First-principles data

## rhombohedral potassium calcium bromide (K₄CaBr₆) in R3̄c
r2SCAN+rVV10 results
mean Bader basin volume (K): 22.1 Å³
mean Bader basin volume (Ca): 13.2 Å³
mean Bader basin volume (Br): 42.7 Å³

## triclinic C₁₀H₁₈N₂O₂ in P1̄
r2SCAN+rVV10 results
elastic constant (C24): -2.8 GPa
elastic constant (C25): -0.1 GPa
elastic constant (C26): 0.3 GPa
elastic constant (C34): -7.7 GPa
elastic constant (C35): -1.5 GPa
elastic constant (C36): 1.2 GPa

## C10H10Cl10Cu3N2 in P-1
HSE results
sizes of the largest moments within atomic spheres (Cu): 0.66 μB
sizes of the largest moments within atomic spheres (Cl): 0.13 μB

## tetragonal Mg₃AsN in P4/mbm
r2SCAN shifted to the HSE06 gap results
computed onset above band gap: 0.05 eV
onset of direct absorption at 10 per μm: 2.76 eV
direct absorption at 589 nm: 0.00 per μm
efficiency of an ideal solar cell 0.5 μm thick by direct absorption: 16.3 %

## orthorhombic intermetallic Ba₃Ca₄Au₄ in Immm
r²SCAN results
states at the Fermi level per eV per atom of its element (Ba 5d): 1.21
states at the Fermi level per eV per atom of its element (Ca 3d): 0.48
states at the Fermi level per eV per atom of its element (Au 5d): 0.041

## monoclinic copper scandium tin selenide (CuScSnSe₃) in P2₁/m
r²SCAN results
mean Bader basin volume (Cu): 13.7 Å³
mean Bader basin volume (Sc): 10.9 Å³
mean Bader basin volume (Sn): 24.1 Å³
mean Bader basin volume (Se): 29.0 Å³

## monoclinic cesium iron iodide (Cs₂FeI₄) in P2₁/m
r2SCAN+U+rVV10 results
energy above hull: 0.0 meV/atom
density: 4.32 g/cm³
formation energy with spin-orbit coupling: -1.220 eV/atom

## orthorhombic intermetallic YbPdZn in Pnma
r²SCAN results
reflectance (450 nm): 58 %
reflectance (550 nm): 61 %
reflectance (633 nm): 61 %
reflectance (650 nm): 61 %

## trigonal silver chromium neptunium oxide (AgCrNpO₆) in P3̄1c
r²SCAN results
volume: 12 Å³/atom

## tetragonal barium strontium cobalt nitride (BaSr₄Co₂N₄) in P4/ncc
r²SCAN results
field gradient Vzz (N): 1.91 ×10²¹ V/m²
field gradient's asymmetry (N): 0.88
quadrupole coupling size (N): 0.946 MHz
highest NQR line (N): 0.918 MHz

## orthorhombic TiSi₂O₆ in Pbca
r²SCAN results
hole mass (along c): 2.0 m_e
hole mass (along a): 2.7 m_e
hole mass (along b): 37 m_e

## hexagonal lithium tantalum vanadium selenide (Li₂TaVSe₄) in P6̄m2
r²SCAN results
sizes of spin moments (with spin-orbit coupling, V): 1.64 μB

## hexagonal intermetallic Ir₂Zn₃Sn₂ in P6₃/mmc
r²SCAN results
wavelength (dip in reflectance): 580 nm
reflectance (dip in reflectance): 39 %

## monoclinic yttrium palladium fluoride (YPd₂F₈) in C2/m
r²SCAN results
elastic constant (C11): 90.2 GPa
elastic constant (C12): 34.9 GPa
elastic constant (C13): 24.5 GPa
elastic constant (C22): 131 GPa
elastic constant (C23): 23.6 GPa
elastic constant (C33): 65.2 GPa

## orthorhombic IrAsSe in Pca2₁
r²SCAN results
shear modulus: 110 GPa
Young's modulus: 270 GPa
Poisson ratio: 0.23
density: 10.8 g/cm³
hydrostatic bulk modulus: 166 GPa
universal anisotropy index: 0.24
experimental value: IrAsSe (pyrite-type derivative): density 10.97 g/cm³ (298 K, X-ray density)

## monoclinic BaPt₂SbAs in P2₁/m
r²SCAN results
mean Bader charge (Ba): 1.32 e
mean Bader charge (Pt): -0.78 e
mean Bader charge (Sb): 0.31 e
mean Bader charge (As): -0.07 e

## tetragonal intermetallic YAl₂Sn in P4/mmm
r²SCAN results
bulk modulus: 70 GPa

## monoclinic lanthanum palladium silicide (La₂PdSi) in P2₁/m
r²SCAN results
mean Bader charge (La): 1.38 e
mean Bader charge (Pd): -1.39 e
mean Bader charge (Si): -1.37 e

## rhombohedral intermetallic ScZrMnNi₃ in R3m
r²SCAN results
magnetisation: 0.42 T
spin polarisation at Fermi level: -2 %

## C12H10Ho2O16 in P-1
r2SCAN+rVV10 results
electron density of states mass: 5.8 m_e
effective density of conduction states at 300 K: 3.5e+20 per cm³
distance to the next conduction band: 0.15 eV
hole mass: 4.8 m_e
hole density of states mass: 6.6 m_e
effective density of valence states at 300 K: 4.2e+20 per cm³

## LaNiC in P-1
r²SCAN results
mean Bader basin volume (La): 22.0 Å³
mean Bader basin volume (Ni): 18.2 Å³
mean Bader basin volume (C): 12.7 Å³

## orthorhombic cobalt nickel silicide (Co₂NiSi₂) in Pmma
r²SCAN results
states at the Fermi level per eV per atom of its element (Co 3d): 0.65
states at the Fermi level per eV per atom of its element (Ni 3d): 0.39
states at the Fermi level per eV per atom of its element (Si 3p): 0.15

## Li2CaSiO4 in I-42m
r2SCAN shifted to the HSE06 gap results
refractive index at long wavelengths: 1.67
electronic permittivity: 2.80
refractive index at 589 nm: 1.69
birefringence at long wavelengths: 0.020
birefringence at 589 nm: 0.022
Abbe number: 66

## monoclinic cesium thorium neptunium selenide (Cs₃ThNp₂Se₆) in C2/m
r2SCAN+rVV10 results
nearest neighbours (Th–Se): 2.94 Å
nearest neighbours (Np–Se): 2.97 Å
nearest neighbours (Cs–Se): 3.57 Å